{"formula": "CuPt-ordered GaAlAs2", "sg": "R3m", "xc": "GFN1-xTB (tight binding)", "volume per atom [Å³/atom]": 22.8}
{"formula": "cubic Li2Zn3Te4", "sg": "P-43m", "case": "(111) in-plane biaxial strain of -0.8%", "xc": "PBEsol", "volume per atom [Å³/atom]": 25.7}
{"formula": "trigonal BaCaSb4O12", "sg": "P-31m", "xc": "PBEsol", "a-axis lattice constant [Å]": 5.305, "lattice parameter c [Å]": 10.81, "crystal density [g/cm^3]": 5.398, "avg. NN distance rNN [Å]": 2.066}
{"formula": "monoclinic GaIn4As5", "sg": "Cm", "xc": "PET-OMAD-S (machine-learned potential)", "compression modulus [GPa]": 54}